crystal, case, theory, remark, "separation of cation layers 1 and 2 (layer 1 outermost, mean of the two faces) [Å]"
a free-standing (011) film of 3 cation layers cut from antipolar orthorhombic (Pbca) Hf0.5Zr0.5O2, "indexed on a 10.0 × 5.2 × 5.1 Å cell, Hf and Zr in alternate planes, bare", r²SCAN+rVV10, "not checked against measurements; the film left that phase as it relaxed, and what it became depends on the search", 1.574